First-principles data

- Sn<sub>3</sub>SiSSe<sub>7</sub> (P1): HSE calculated bandgap energy 2.50 eV
- zinc-blende beryllium selenide (F-43m): GGA-PBEsol calculated bandgap energy 2.53 eV; vs measured: band gap 4.2 eV
- Sr2AlNbO6 (P4/mmm): r²SCAN+rVV10 calculated bandgap energy 0.76 eV
- Co<sub>5</sub>Fe<sub>2</sub>, (100)-oriented slab, ≈8-Å-thick layer, film plane {310} in the underlying cubic frame, outermost Fe exchanged for Mn: RPBE calculated bandgap energy 0.00 eV
- HfZrO4 (Pmmn), (100) surface, 5.4 Å film: HSE06@PBE calculated bandgap energy 4.32 eV
- AlSc<sub>2</sub>GaO<sub>6</sub> (R3): PBE0 calculated bandgap energy 6.95 eV
- InScN<sub>2</sub>(11-20) surface (R-3m), 11.5 Å thick layer: GGA-PBE calculated bandgap energy 0.30 eV
- ZnCd<sub>2</sub>MgTe<sub>4</sub> (I-4): GGA-PBEsol calculated bandgap energy 1.17 eV